Simulation summary

PbSn2Mg3S3Se3 (space group Cm) by DFT-r2SCAN (remark: doubtful: it includes the strain energy of another functional's geometry) → excess enthalpy over a mechanical mixture of R3m MgPbSSe and R3m MgSnSSe 0.143 meV per atom